DFT results

Reacted SiBr4 (split into Br3Si (on Hf and O) and Br (on Hf)) on clean monoclinic HfO$_{2}$(-111) slab (adsorbate coverage of 0.76 per nm²) was studied in r2SCAN on r2SCAN+rVV10 geometries (remark: other products may be lower), where its adsorbate-induced vacuum level shift relative to the adsorbate-free surface equals 0.01 eV.